DFT results

Task: estimate the LDA result for Sc₂ZnIn (space group P4/mmm, tetragonal).
Answer: V/N 19.0 Å³/atom

Q: What does optB86b-vdW give for InMnVBr6 (space group P312)?
A: The net spin moment is 0.78 μ_B/atom.

Task: estimate the r2SCAN result for AgBGeO₄ (space group I-4, tetragonal) (remark: doubtful).
Answer: mh* (harmonic average over directions) 2.163 m0

Q: What does PET-MAD-S 1.6 (machine-learned potential) give for ZrV₄W (space group F-43m, cubic) (remark: without LO-TO splitting)?
A: The ω_max(Γ) is 272 cm-1.

Q: What does r2SCAN give for Ta₃VNb₂Ru₂ (space group Fmmm, orthorhombic)?
A: The enthalpy of formation is -0.27 eV atom⁻¹.

Task: estimate the HSE06 result for Mo3Cu2Al (space group P4/mmm) (remark: doubtful: it includes the strain energy of another functional's geometry).
Answer: enthalpy of formation 0.19 eV atom⁻¹

Q: What does HSE06+D3(BJ) give for GeSnS₃Te (space group P3m1, trigonal)?
A: The mean density of states in a window of roughly ±0.2 eV centred on EF is 0.197 states/eV per atom.

Task: estimate the rVV10 result for SiSSe (space group C2/m, monoclinic) (at a pressure of 4 GPa).
Answer: V/N 22.5 Å³/atom

Task: estimate the PBEsol result for HfTaTi₂N₄ (space group Pmm2, orthorhombic).
Answer: lowest Γ-point phonon frequency excluding acoustic modes (imaginary reported as negative) 144.7 cm-1, λ 0.446 and conduction-electron mean free path at room temperature 5.579 nm

Task: estimate the MACE-MPA-0 (machine-learned potential) result for Sc₂Zr₂Ag (space group I4/mmm, tetragonal).
Answer: isotropic shear modulus μ (Hill approximation) 32.78 GPa, modulus of elasticity (Hill average) 85.04 GPa, single-crystal elastic constant C11 121.7 GPa, single-crystal elastic constant C12 25.47 GPa, single-crystal elastic constant C13 59.63 GPa and single-crystal elastic constant C33 96.98 GPa

Task: estimate the r2SCAN+D3(BJ) result for Zr₂SnS₂Se₄ (space group P3m1, trigonal) (ε_[11-20] = +2.4%, uniaxial).
Answer: calculated E_gap 0.52 eV

Q: What does PET-OMAD-S (machine-learned potential) give for In4AlAs2P3 (space group Imm2)?
A: The lowest Γ-point phonon frequency excluding acoustic modes (imaginary reported as negative) is 45.88 cm-1, the mean phonon thermal conductivity κph at a temperature of 300 K is 15.15 W/mK and the isotropic average of the lattice thermal conductivity tensor at room temperature in the absence of isotopic disorder is 15.17 W/mK.

Q: What does HSE06 give for Sn₇Ge₄Si (space group P3m1, trigonal)?
A: The mean density of states in a window of roughly ±0.4 eV centred on EF is 0.062 states/eV per atom.

Q: What does optB88-vdW give for SbAsSSe₂ (space group C2/m, monoclinic)?
A: The V/N is 24.9 Å³/atom.

Q: What does PET-OMAD-S (machine-learned potential) give for Sr₄SbAs (space group Cmcm, orthorhombic)?
A: The lowest Γ-point phonon frequency excluding acoustic modes (imaginary reported as negative) is -56.83 cm-1.

Q: What does PBEsol give for TiNb₅C₃ (space group P31m, trigonal)?
A: The V/N is 13.6 Å³/atom.

Task: estimate the MACE-MPA-0 (machine-learned potential) result for Be₂PN₃ (space group Cmc2₁, orthorhombic) (ε_[001] = +1.5%, uniaxial).
Answer: strain energy Es 2.893 meV/atom and uniaxial stress (+ tensile, − compressive) 7.768 GPa

Task: estimate the r2SCAN result for Ta₂Al (space group P6₃/mmc, hexagonal).
Answer: enthalpy of formation -0.16 eV atom⁻¹
When Ta2Al (P42/mnm) is measured, the formation enthalpy is -34.2 kJ/mol (298 K, Knudsen effusion mass spectrometry).

Q: What does HSE12s give for MoRuIrO₆ (space group P3m1, trigonal)?
A: The V/N is 9.4 Å³/atom.

Q: What does PET-MAD-S 1.6 (machine-learned potential) give for GaAl₂As₂P (space group I-4m2, tetragonal)?
A: The V/N is 22.1 Å³/atom.

Q: What does HSE06 give for YAu₂Cd (space group Fm-3m, cubic)?
A: The mean density of states in a window of roughly ±0.2 eV centred on EF is 0.452 states/eV per atom and the average band velocity magnitude at EF is 8.708 10⁵ m/s.

Q: What does PBEsol give for MgHfPtZn (space group F-43m, cubic) (+1.5% (001) biaxial strain, out-of-plane dimension fixed) (remark: without LO-TO splitting)?
A: The ω_max(Γ) is 262 cm-1.

Task: estimate the SevenNet-l3i5 (machine-learned potential) result for trinickel aluminide (space group Fm-3m, cubic).
Answer: lowest Γ-point phonon frequency excluding acoustic modes (imaginary reported as negative) 189.4 cm-1

Q: What does SOGGA give for CuIn₄ (space group Pm-3m, cubic)?
A: The enthalpy of formation is 0.18 eV atom⁻¹.